Task: estimate the RPBE result for grain boundary diffusion of Pd along the Σ7 (321)[-111] symmetric tilt boundary in fcc Au (remark: the same calculation in r2SCAN missed its lab check; may depend on the cell's width).
Answer: migration barrier of the pair of substitutional Pd and a vacancy on Au sites (along [1-45]) 0.60 eV and migration barrier of the Pd interstitial or interstitialcy (along [-111]) 0.53 eV